r²SCAN predicts that ZrGaAl [Pnma] has a volume per atom of 17.6 A^3/atom.
r²SCAN predicts that ScTiCo4Al2 [P4/mmm] has a volume per atom of 12.8 A^3/atom.
r2SCAN+rVV10 predicts that PO2 [P2_1/m] has a volume per atom of 12.1 A^3/atom.
r²SCAN gives Sc5Co2Al4 [Pbam] a volume per atom of 17.8 A^3/atom.
r²SCAN gives Zr8Cu3Zn [P4/mmm] a volume per atom of 19.6 A^3/atom.
r2SCAN+rVV10 gives Ba2Pt [R-3m] a volume per atom of 44.4 A^3/atom.
r²SCAN gives Pd3InAl2 [P4/mmm] a volume per atom of 15.3 A^3/atom.
r²SCAN predicts that Ti2Pt4Zn3 [C2/m] has a volume per atom of 14.7 A^3/atom.
r2SCAN+rVV10 predicts that LiSn2IBr4 [C2/m] has a volume per atom of 29.2 A^3/atom.
r²SCAN gives MgZrPt [Pnma] a volume per atom of 19.1 A^3/atom.
r²SCAN predicts that AgAu2 [I4_1/amd] has a volume per atom of 17.4 A^3/atom.
r²SCAN gives Mg2Ni3As [R-3m] a volume per atom of 13.4 A^3/atom.